| formula | case | method | remark | isotropic hyperfine interaction with the oxygen-17 nucleus [MHz] | A_dip(¹⁷O) (A∥ = A_iso + 2A_dip) [MHz] |
|---|---|---|---|---|---|
| baddeleyite-type HfO2 | Al_{Hf}–Nb_{Hf}, charge +1, spin 1/2, about C1 symmetry, nucleus: O with 1 Al at 2.07 Å and 2 Hf at 2.28 to 2.32 Å, with the most spin | r²SCAN on HSE06 geometries | a lower, rearranged state exists; in a test radical the isotropic part was over 25% off the all-electron value | -95.1 | -115 |